crystal & method & remark & result \\
\hline
Im-3m V(100) on I4/mmm Sr4As2O(001) & r2SCAN+rVV10 with HSE06 band edges & this method failed a lab check: a barrier's change between two metals on one substrate & electron barrier -0.03 eV; hole barrier 1.77 eV \\
PtSn2(111)/tetragonal PbTiO3(210) interface & r2SCAN+rVV10 & - & shortest distance across 2.08 Å; interface dipole 0.49 eV \\